| compound | symmetry | case | method | remark | result |
|---|---|---|---|---|---|
| MgY3N | Pm-3m | neutral Y vacancy, 40-atom cell | r2SCAN | - | density of states within about 0.4 eV of the Fermi level 0.774 states/eV per atom |
| TaNbCN | P3m1 | - | PBEsol | - | density of states within about 0.4 eV of the Fermi level 0.374 states/eV per atom |
| (0001)-oriented rhombohedral Mg4PdZn2 surface | No. 166 | 14.4 Å film | PBEsol | - | work function 3.4 eV |
| orthorhombic ordered Ga0.25Al0.75As0.75Sb0.25 | No. 38 | point defect Cd_Al (next to 2 As and 2 Sb), 1 in 12 | HSE06 | doubtful: it includes the strain energy of another functional's geometry | substitution energy 1.4 eV |